Formula & Space group & Method & Result \\
\hline
Cs2TiVBr6 & P-3m1 & r2SCAN+U+rVV10 & cell volume per atom 31.8 Å³ per atom \\
Rb3Mn2Pd2F12 & Pmm2 & r2SCAN+U & computed bandgap 1.06 eV \\